Calculated properties

formula	space group	system	method	remark	result
Ir2Rh7	P-31m	platinum-for-iridium substitution (Pt_{Ir}), 1 in every 6 substituted	vdW-DF-C09	doubtful: it includes the strain energy of another functional's geometry	substitution energy 0.10 eV
chalcopyrite CdSnP2	-	platinum-for-tin substitution (Pt_{Sn}), 1 in every 8 substituted	r2SCAN+D3(BJ)-ATM	-	computed energy gap between occupied and unoccupied states 0.000 eV